Computed values

[MS2] hcp Al in P63/mmc, (10-10) surface, 9.9 Å film (remark: doubtful: it includes the strain energy of another functional's geometry): specific surface energy = 0.99 J/m^2 [measured: Al (Fm-3m): mean surface energy 0.98 J/m² (solid-vapor surface)]
[PBE] CaCdF4 in P4/mmm, (101) surface, 6.4 Å film: specific surface energy = 0.34 J/m^2
[PBEsol] Ti2Ga (10-10) surface in P63/mmc, t_film = 3.9 Å: specific surface energy = 2.32 J/m^2
[PBE] monoclinic AlGaO3 (100) surface in C2/m, t_film = 17.7 Å (remark: doubtful: it includes the strain energy of another functional's geometry): specific surface energy = 0.42 J/m^2
[r²SCAN] MgCdS2 in P3m1, (11-20) surface, 8.2 Å film (remark: doubtful: it includes the strain energy of another functional's geometry): specific surface energy = 0.51 J/m^2
[SCAN] cubic aluminum nitride (110) surface in F-43m, t_film = 6.2 Å (remark: doubtful: it includes the strain energy of another functional's geometry): specific surface energy = 2.47 J/m^2
[r²SCAN] MoO2-type technetium dioxide (010) surface, t_film = 7.1 Å (remark: doubtful: it includes the strain energy of another functional's geometry): specific surface energy = 1.87 J/m^2
[RPBE] zinc-blende GaAs in F-43m, (110) surface, 18.1 Å film (remark: doubtful: it includes the strain energy of another functional's geometry): specific surface energy = 0.44 J/m^2 [measured: surface energy 0.86 J/m² (zinc-blende, (110) face)]
[WC] WSiC2 (11-20) surface in R3m, t_film = 9.3 Å (remark: doubtful: it includes the strain energy of another functional's geometry): specific surface energy = 2.15 J/m^2
[PET-MAD-S 1.6 (machine-learned potential)] TiNbB2 (100) surface in Pmn21, t_film = 6.2 Å: specific surface energy = 3.45 J/m^2
[PET-MAD-S 1.6+D3(BJ) (machine-learned potential)] YAlN2 (11-20) surface in R-3m, t_film = 9.6 Å: specific surface energy = 2.08 J/m^2
[LDA] NaCl-type barium monoxide (001) surface, t_film = 14.0 Å (remark: doubtful: it includes the strain energy of another functional's geometry): specific surface energy = 0.48 J/m^2
[optB88-vdW] NbRh (110) surface in P4/mmm, t_film = 8.0 Å (remark: doubtful: it includes the strain energy of another functional's geometry): specific surface energy = 2.63 J/m^2
[PBEsol] TiVO4 (100) surface in Pmn21, t_film = 3.7 Å: specific surface energy = 0.37 J/m^2
[PET-OMAD-S (machine-learned potential)] Cd4SSe3 (010) surface in Cm, t_film = 4.3 Å: specific surface energy = 0.29 J/m^2
[PBE] ZrTiN2 in P4/mmm, (110) surface, 6.6 Å film (remark: doubtful: it includes the strain energy of another functional's geometry): specific surface energy = 1.16 J/m^2
[PET-OMAD-S (machine-learned potential)] CuAu-type NaBi (110) surface, t_film = 12.2 Å: specific surface energy = 0.35 J/m^2
[LDA] TaWMo2 (010) surface in Cmm2, t_film = 4.6 Å (remark: doubtful: it includes the strain energy of another functional's geometry): specific surface energy = 3.28 J/m^2
[r²SCAN] Ni3S2 in R32, (0001) surface, 4.8 Å film: specific surface energy = 1.44 J/m^2
[r²SCAN+D3(BJ)-ATM] hexagonal rhenium diboride (10-10) surface in P63/mmc, t_film = 10.1 Å (remark: doubtful: it includes the strain energy of another functional's geometry): specific surface energy = 3.60 J/m^2
[PBE] GaAl2P3 (010) surface in Cc, t_film = 11.7 Å: specific surface energy = 0.81 J/m^2
[PET-OMAD-S (machine-learned potential)] wurtzite boron phosphide (10-10) surface, t_film = 8.3 Å: specific surface energy = 1.74 J/m^2
[PET-OMAD-S (machine-learned potential)] wurtzite boron nitride (10-10) surface, t_film = 4.4 Å: specific surface energy = 0.19 J/m^2
[LDA] Y2Sc3N5 in C2/m, (100) surface, 4.8 Å film (remark: doubtful: it includes the strain energy of another functional's geometry): specific surface energy = 3.30 J/m^2